Computed values

Crystal & System & Functional & Remark & ¹¹⁵In Fermi contact hyperfine coupling [MHz] & A_min(¹¹⁵In) (hyperfine principal value of smallest magnitude) [MHz] & ¹¹⁵In hyperfine interaction along the principal axis of second-strongest coupling [MHz] & ¹¹⁵In hyperfine interaction along the principal axis of strongest coupling [MHz] \\
\hline
amorphous oxide of In and Zn in the atomic ratio 1:2 & In atom (neighbours O at 2.13, 2.14 and 2.15 Å; nearest metal Zn at 2.84 Å; 4.09 Å from the defect) with the most spin in its sphere at an O vacancy holding one H (charge 0; as H on metal; the missing O was bonded to 4 Zn; nearest metals Zn at 1.7 Å, Zn at 1.8 Å, Zn at 2.3 Å, Zn at 3.2 Å and Zn at 3.4 Å) & r²SCAN & not checked against measurements; a learned potential made the glass; this method's Ga and In couplings were 30 to 70% too small in two measured radicals; the isotropic part lacks core polarization; this form is never the stable one in HSE06 & 5342 & 5254 & 5260 & 5512 \\